* Ga-doped 4H-SiC (N_Ga = 10^20.15 cm⁻³, T_growth = 2200 °C, anion share = 1): VASP (PBEsol with hybrid band edges) chemical-potential supersaturation 0.537 eV